First-principles data

[r2SCAN-D4/SMD//B3LYP-D4] OH⁻-induced Si–O scission of Si(NH2)3-OSiH3 (SiON cluster model) in water, 3 further explicit waters, etchant at 1 mol/L, associative path (remark: this method missed its lab check): ΔG(separated reactants → reactant complex) at 25 °C = 27.8 kJ mol⁻¹, activation free energy ΔG‡ from the isolated reactants to TS1 at 25 °C (H transfer with formation of the Si-O bond) = 60.2 kJ mol⁻¹, Gibbs free energy of the intermediate (adduct) relative to the separated reactants at 25 °C = 16.2 kJ mol⁻¹, relative free energy of TS2 at 25 °C (Si-O cleavage, separated reactants taken as zero) = 40.6 kJ mol⁻¹, G_rel of the product complex (25 °C, reference: infinitely separated reactants) = -22.4 kJ mol⁻¹
[transition-state theory on HSE06-D3(BJ)//r2SCAN+rVV10] H–Si(110) (every top-layer Si singly H-terminated), reaction Si-H* + SnCl4 → Si-SnCl3* + HCl, 1.25 nm² cell, gas at 10 Pa (remark: r2SCAN+rVV10 missed its lab check on sticking probabilities; with estimated vibrations): log10 k_fwd (k_fwd in s⁻¹, adsorbed reactant) at 250 °C = -5.1